DFT results

When SiCl2N(C(CH3)(NCH3))(CH3) adsorbed on Si-terminated IrSi(011) (axes b < a < c) is calculated with rev-vdW-DF2 (remark: some starts fell apart, so it may be short-lived), the q_Bader(ads) is 0.11 e, the adsorption-induced work function shift Δφ for a surface area of 1.57 nm² per adsorbate is -0.92 eV and the highest harmonic vibrational frequency of the adsorbate is 3070 cm^-1. We ran rev-vdW-DF2 on SiHN(CH3)2 adsorbed on Si-terminated NiSi2(111) and found that its q_Bader(ads) is -0.10 e, its adsorption-induced work function shift Δφ for a surface area of 1.15 nm² per adsorbate is -0.87 eV and its highest harmonic vibrational frequency of the adsorbate is 3018 cm^-1. When HCl on the (111) surface of iridium precovered with 5.8 oxygen atoms per nm² (slab area 1.03 × 10⁻¹⁴ cm² per cell) is calculated with rev-vdW-DF2 (remark: an adsorbed state may be short-lived), the q_Bader(ads) is 0.14 e, the ΔWF on adsorption is -0.47 eV and the highest harmonic vibrational frequency of the adsorbate is 2566 cm^-1. When Co(CO)3(NO) on bare alpha-Al2O3(0001) (coverage 0.73 × 10¹⁴ cm⁻², molecular state) is calculated with r2SCAN+rVV10 (remark: a bond of the surface opens), the total Bader charge summed over the adsorbate atoms, net of nuclear charge is -0.39 e and the adsorption-induced vacuum level shift is 0.06 eV. We ran r2SCAN+rVV10 on SiH4 on dimer-reconstructed diamond(100) (2×1) with a single H on each dimer atom (coverage 0.99 × 10¹⁴ cm⁻², molecular state) and found that its total Bader charge summed over the adsorbate atoms, net of nuclear charge is 0.00 e and its adsorption-induced vacuum level shift is 0.02 eV. We ran rev-vdW-DF2 on Ru(chd)(CO)2 adsorbed on Al-terminated RuAl(100) (chd: 1,3-cyclohexadiene) and found that its q_Bader(ads) is -2.02 e, its adsorption-induced work function shift Δφ for a surface area of 1.61 nm² per adsorbate is 0.41 eV and its highest harmonic vibrational frequency of the adsorbate is 3063 cm^-1. When surface-bound MoBr2 on (001)-oriented, Mo/N-terminated beta-phase Mo2N is calculated with rev-vdW-DF2, the q_Bader(ads) is -0.55 e, the adsorption-induced work function shift Δφ for a surface area of 1.08 nm² per adsorbate is 0.14 eV and the highest harmonic vibrational frequency of the adsorbate is 260 cm^-1. When CO on clean Ti(0001) (coverage 0.84 × 10¹⁴ cm⁻², molecular state) is calculated with r2SCAN+rVV10 (remark: the slab's magnetism is unchecked; the slab's magnetism is probably much exaggerated; some Bader basins are ill defined), the total Bader charge summed over the adsorbate atoms, net of nuclear charge is -1.94 e. We ran rev-vdW-DF2 on Co(iPr-amd)2 adsorbed on Si-terminated CoSi2(111) precovered with 5.4 Cl per nm² (1.49 nm² cell, iPr-amd: N,N'-diisopropylacetamidinate) (remark: includes a transfer of charge that depends on the cell, and is probably overstated) and found that its q_Bader(ads) is 0.55 e, its ΔWF on adsorption is -0.76 eV and its highest harmonic vibrational frequency of the adsorbate is 3069 cm^-1. We ran rev-vdW-DF2 on Ti(NH)F3 adsorbed on N/Ti-terminated TiN(100) and found that its q_Bader(ads) is -1.14 e, its adsorption-induced work function shift Δφ for a surface area of 1.07 nm² per adsorbate is 0.66 eV and its highest harmonic vibrational frequency of the adsorbate is 3425 cm^-1. When the HCO/Mo(111) adsorption system is calculated with rev-vdW-DF2, the q_Bader(ads) is -0.99 e, the adsorption-induced work function shift Δφ for a surface area of 1.2 nm² per adsorbate is 0.15 eV and the highest harmonic vibrational frequency of the adsorbate is 2050 cm^-1. When the CH2C(C)CC/Ru(0001) adsorption system is calculated with rev-vdW-DF2, the q_Bader(ads) is -1.14 e, the adsorption-induced work function shift Δφ for a surface area of 1.02 nm² per adsorbate is -0.34 eV and the highest harmonic vibrational frequency of the adsorbate is 3132 cm^-1.